Simulation summary

mBEEF predicts that the neutral Au_Sc defect (site 2 of 2) in Au1 Ga1 Sc1 (space group #187) (36-atom supercell, elemental reference states) (remark: doubtful: it includes the strain energy of another functional's geometry) has a formation energy of 2.30 eV.
PBEsol gives the neutral Vac_Fe defect in Al2 Fe1 Mn1 (space group #123) (32-atom supercell, elemental reference states) (remark: doubtful: the cells may be in different spin or electronic states, so their differences needn't come from the stated change) a formation energy of 1.00 eV.
LDA predicts that the neutral Vac_Ir defect in Ir3 Rh1 Sr2 (space group #166) (24-atom supercell, elemental reference states) (remark: doubtful: it includes the strain energy of another functional's geometry) has a formation energy of 1.42 eV.
PET-MAD-S 1.6 (machine-learned potential) gives the neutral Ga_C defect in C2 Ga1 Mo2 Ti1 (space group #194) (48-atom supercell, elemental reference states) a formation energy of 4.11 eV.
PET-MAD-S 1.6 (machine-learned potential) gives the neutral Vac_Y defect (site 1 of 2) in Au7 Ga4 Y3 (space group #2) (28-atom supercell, elemental reference states) a formation energy of 3.12 eV.
PBEsol gives the neutral Ni_Ag defect in Ag2 Ni7 (space group #162) (in the nickel-rich limit, using a cell of 27 atoms) a formation energy of 0.38 eV.
r²SCAN+D3(BJ) predicts that the neutral Vac_N defect (site 1 of 4) in C1 N4 Nb1 Zr4 (space group #160) (30-atom supercell, elemental reference states) has a formation energy of 3.63 eV.
HSE06 gives the neutral Vac_Mo defect (site 1 of 4) in Mo3 Ta1 W5 (space group #2) (36-atom supercell, elemental reference states) (remark: doubtful: it includes the strain energy of another functional's geometry) a formation energy of 4.72 eV.